r²SCAN gives monoclinic Sc2MnSe4 in No. 12 a B/G of 1.78, a longitudinal speed of sound of 4.55 km s⁻¹, a shear wave velocity of 2.58 km s⁻¹, a vm of 2.87 km s⁻¹, a θD of 300 K and a minimum lattice thermal conductivity κ_min of 0.67 W m⁻¹ K⁻¹.

r²SCAN+rVV10 predicts that CdZnTeSe in Cc has a B/G of 2.71, a longitudinal speed of sound of 3.74 km s⁻¹, a shear wave velocity of 1.86 km s⁻¹, a vm of 2.09 km s⁻¹, a θD of 205 K and a minimum lattice thermal conductivity κ_min of 0.45 W m⁻¹ K⁻¹.